Simulation summary

According to PBEsol at r²SCAN's lattice, the O–N complex (OC–NC) in 4H-SiC (4H polytype, charge -1, C1 symmetry) has a mean separation of the defect's oxygen atom from 2 neighbouring silicon atoms of 1.671 angstrom and a mean separation of the defect's nitrogen atom from 3 neighbouring silicon atoms of 1.773 angstrom.